Simulation summary

We ran PBEsol+D3(BJ) on moissanite-6H (silicon carbide) and found that its theoretical smallest direct gap is 3.016 eV. In experiments on SiC (3C, F-43m), the smallest direct gap is 5.8 eV (X5v-X1c critical point transition, assigned with band calculation, reflectivity).

We ran r2SCAN50 on Cs2CaCdSb2 (space group P-4m2) and found that its theoretical smallest direct gap is 3.281 eV.

When antiperovskite Ca3NBi (under 1 GPa) is calculated with PBEsol, the theoretical smallest direct gap is 0.283 eV.

We ran HSE06 on Ba2CaS3 (space group P-3m1) and found that its theoretical smallest direct gap is 3.446 eV.

We ran DD-RSH-CAM on PbGe2Br6 (space group C2/m) and found that its theoretical smallest direct gap is 3.574 eV.

When Ga6PSb5 (space group Pmm2) is calculated with HSE06, the theoretical smallest direct gap is 0.637 eV.

When PNO (space group I2_12_12_1) is calculated with GLLB-SC, the theoretical smallest direct gap is 8.890 eV.

We ran evGW@r2SCAN on HfPtS2Se2 (space group C2/m) and found that its theoretical smallest direct gap is 1.599 eV.

We ran LDA on Ga3BP4 (space group Pmm2) and found that its theoretical smallest direct gap is 0.741 eV.

When CaBiO3 (space group R3) (at 10 GPa) is calculated with MGGAC, the theoretical smallest direct gap is 3.043 eV.

When Mg6GeO8 (space group Fm-3m) is calculated with r2SCAN0, the theoretical smallest direct gap is 7.386 eV.

We ran HISS on Sc2ZnGeN4 (space group I-4) and found that its theoretical smallest direct gap is 4.785 eV.